First-principles data

We ran r2SCAN+rVV10 with HSE06 band edges on a zinc vacancy in Hg2ZnTe3 [Cc] (under the most favorable growth conditions for the defect) and found that its formation energy with Fermi level at valence band top (charge +2) is 1.44 eV, its formation energy with Fermi level at valence band top (charge 0) is 1.32 eV, its formation energy with Fermi level at valence band top (charge -1) is 1.33 eV and its formation energy with Fermi level at valence band top (charge -2) is 1.39 eV.

When a substitutional chromium impurity at the magnesium site in AgMg2AlSe4 [I-42m] is calculated with r2SCAN+rVV10 with HSE06 band edges, the emission width at 300 K (electron capture at charge +1) is 0.32 eV.

When the (10-11) facet of Sr6Ni5O15 [R32] (SrO-terminated, with Ni beneath and, on the other side, O-terminated, with O and SrNi beneath) is calculated with r2SCAN+U, the mean surface energy is 1.08 J/m², the empty surface states below conduction bottom is 0.28 eV and the mean tensile surface stress averaged over directions is 0.7 N/m.

When Hf vacancy in Ca2Hf7O16 [R-3] (site 18f at 0.0 0.37 0.89) is calculated with r2SCAN with HSE06 band edges, the emission width at 300 K (electron capture at charge -3) is 0.72 eV.